Computed values

With rev-vdW-DF2, we obtain for the band of the bend of OH bonded to two Hf (the higher in wavenumber of 2 such; 2 modes per cell) at the reacting site after the step O-H* + MoOCl4 → O-MoOCl3* + HCl on hydroxylated m-HfO<sub>2</sub>(-111) (2.3 terminal OH and 2.3 μ-OH per nm²) (computational cell 1.3 nm² in area) (remark: not checked against measurements; other bonds also changed, which the equation doesn't show; the product may have lower forms) an infrared band strength per cell for out-of-plane polarisation of 5.6 km/mol.

Calculations on a loss peak (mostly the symmetric C-H stretch of CH3 bonded to O) in the infrared difference spectrum (after less before, reacting groups only, field normal to the surface, 20 cm-1 line width) of the step O-Hf(OMe)3* → O-HfH(OMe)2* + H2C=O (earlier: Hf(OMe)4 monomer binds at O-H and loses OMe as MeOH) on (101)-oriented alpha-cristobalite SiO<sub>2</sub> with 4.9 Q3 Si-OH surface sites per nm² (computational cell 1.6 nm² in area) with r²SCAN+rVV10 (remark: such values missed their lab check in r2SCAN+rVV10; the product may have lower forms) yield a wave number (harmonic) of 2987 cm⁻¹.